Computed values

crystal & space group & case & method & result \\
\hline
GaZn₃Ti₄(100) surface & Pmmm, #47 & terminated by 4 Ti over Zn₃Ga and, on the other side, terminated by Zn₃Ga over 4 Ti & r2SCAN & average surface formation energy 2.08 J/m^2; half the trace of the mean surface stress tensor (tensile positive) 0.6 N/m \\
NiPdP & P-62m & (11-21) surface, ending in NiP over Pd and, on the other side, ending in 2 P over 2 Pd & r2SCAN & average surface formation energy 0.86 J/m^2; half the trace of the mean surface stress tensor (tensile positive) 3.2 N/m \\
Al₄Ti₂Zr(110) surface & I4/mmm, #139 & terminated by ZrAl₂ over Al and, on the other side, terminated by Al over 2 Ti & r2SCAN & average surface formation energy 1.88 J/m^2; half the trace of the mean surface stress tensor (tensile positive) 2.3 N/m \\
Ni₁₂Y₂As₇(10-10) surface & P-6, #174 & terminated by NiAs over Ni and, on the other side, terminated by Ni over As & r2SCAN & average surface formation energy 1.06 J/m^2; half the trace of the mean surface stress tensor (tensile positive) 0.6 N/m \\
Mg3Ga2S6 & R3 & (10-11) surface, ending in half a plane of S over Ga and, on the other side, ending in half a plane of S over Mg and S & r2SCAN & average surface formation energy 0.69 J/m^2; half the trace of the mean surface stress tensor (tensile positive) -0.1 N/m \\
In₃MgSr(101) surface & I-4m2, #119 & terminated by a half-occupied layer of Sr over Mg and, on the other side, terminated by a half-occupied layer of Sr over In & r2SCAN & average surface formation energy 0.74 J/m^2; half the trace of the mean surface stress tensor (tensile positive) 0.5 N/m \\
Mg7Zr & I4/mmm & (001) surface, ending in Mg over Mg and, on the other side, ending in 2 Mg over MgZr & r2SCAN & average surface formation energy 0.77 J/m^2; half the trace of the mean surface stress tensor (tensile positive) 0.2 N/m \\
Bi₂BaF₈(001) surface & C2/m, #12 & terminated by BaF₂ over F and, on the other side, terminated by F over 2 F & r2SCAN & average surface formation energy 0.45 J/m^2; empty surface state depth below EC 0.18 eV; half the trace of the mean surface stress tensor (tensile positive) -0.1 N/m \\